Simulation summary

Crystal & Space group & Case & Theory & Remark & Result \\
\hline
NbTe$_{4}$Ti$_{2}$ & C2/m & - & PBEsol+DMFT & - & largest long-lived d-shell local moment in the paramagnetic state 1.055 μ_B; highest instantaneous on-site magnetic moment of the d electrons 2.000 μ_B \\
AuNi$_{2}$Sn$_{4}$ & R$\bar{3}$m & (11$\bar{2}$0) biaxial strain, ε = +1.2% & DFT (LDA) & - & average DOS within approximately ±0.2 eV of the Fermi level 0.396 states/eV per atom \\
BiEuLi & P6$_{3}$/mmc & - & LDA (VWN) & - & average DOS within approximately ±0.2 eV of the Fermi level 1.826 states/eV per atom; electron spin polarization in an energy window around E$_{F}$ 98.41 %; maximum site-projected spin moment 6.811 μ_B \\
ordered Si$_{0.5}$Sn$_{0.5}$ & P6$_{3}$mc & - & GFN1-xTB (tight binding) & - & volume 27 A^3/atom \\
antifluorite Rb2O & Fm-3m & - & sX-LDA & - & theoretical minimum vertical band gap 2.945 eV \\
CoLa$_{2}$NiRu$_{2}$ & C2/m & keeping the La$_{2}$IrRu$_{2}$Ni lattice & PBEsol+DMFT & - & largest long-lived d-shell local moment in the paramagnetic state 0.745 μ_B; highest instantaneous on-site magnetic moment of the d electrons 1.591 μ_B; quasiparticle mass renormalisation 1.689 \\
AlAs$_{2}$Ga$_{2}$P & P3m1 & - & WC & - & electron effective mass m* 0.11 m₀ \\
CoPd$_{2}$PtSi$_{5}$ & P3m1 & +3% uniaxial deformation along [0001] & rev-vdW-DF2 & - & average DOS within approximately ±0.2 eV of the Fermi level 0.364 states/eV per atom \\
Nb$_{5}$Ti$_{4}$ & P$\bar{3}$m1 & - & DFT (PBEsol) & - & theoretical electronic band gap 0.0 eV \\
Cd$_{3}$Mg$_{3}$Se$_{2}$Te$_{4}$ & Cm & - & DFT (PBEsol) & - & direction-averaged hole mass m$_{h}$ (harmonic mean) 0.318 m₀ \\
Au$_{4}$MnZn$_{3}$ & I4/mmm & - & DFT (PBEsol) & - & ΔH$_{f}$ -0.2 eV atom⁻¹ \\
ordered PbSe$_{0.25}$S$_{0.75}$ & Cmmm & - & SevenNet-0 (machine-learned potential) & - & ΔH$_{f}$ -0.5 eV atom⁻¹ \\
C$_{4}$H$_{4}$N$_{6}$S$_{5}$ & P2$_{1}$/c & - & r²SCAN+D3(BJ) & - & ΔH$_{f}$ 0.1 eV atom⁻¹ \\
Mn$_{2}$Pt$_{3}$Zn & P$\bar{3}$m1 & - & DFT (PBEsol) & not the ground state & volume 14 A^3/atom \\
AgAu$_{7}$ & Fm$\bar{3}$m & - & DFT (PBEsol) & - & average DOS within approximately ±0.2 eV of the Fermi level 0.309 states/eV per atom \\
AsCsNa$_{2}$Se$_{4}$ & I$\bar{4}$2m & - & DFT (PBEsol) & - & mass density 3.774 g/cm³; mean nearest-neighbour (NN) spacing 2.639 Å; lattice constant a 7.535 Å; unit-cell edge length c 8.831 Å; avg. NN distance at the As site (4 neighbors) 2.334 Å \\